{"compound": "Y4PdPS2", "space_group": "P2/m", "method": "r2SCAN meta-GGA", "⟨q_Bader⟩(Y) [e]": 1.78, "⟨q_Bader⟩(Pd) [e]": -1.85, "⟨q_Bader⟩(P) [e]": -2.02, "⟨q_Bader⟩(S) [e]": -1.61}
{"compound": "Sc2Pt4Al3", "space_group": "Cmce", "method": "r2SCAN meta-GGA", "⟨q_Bader⟩(Sc) [e]": 1.71, "⟨q_Bader⟩(Pt) [e]": -2.36, "⟨q_Bader⟩(Al) [e]": 2.00}
{"compound": "AgSe2Cl", "space_group": "P21/c", "method": "r2SCAN+rVV10", "⟨q_Bader⟩(Ag) [e]": 0.49, "⟨q_Bader⟩(Se) [e]": 0.06, "⟨q_Bader⟩(Cl) [e]": -0.60}
{"compound": "Ti2Pd9In", "space_group": "P4/mmm", "method": "r2SCAN meta-GGA", "⟨q_Bader⟩(Ti) [e]": 1.59, "⟨q_Bader⟩(Pd) [e]": -0.44, "⟨q_Bader⟩(In) [e]": 0.82}